{"formula": "C", "sg": "R-3m", "case": "+0.5% biaxial strain in the (111) plane", "xc": "PBEsol", "unit-cell parameter a [Å]": 2.528, "c [Å]": 6.157}
{"formula": "Ti2Ga", "case": "(10-10)-cut slab, ~8 Å thick, outermost Ga replaced by Sn", "xc": "r2SCAN", "theoretical E_gap [eV]": 0.00}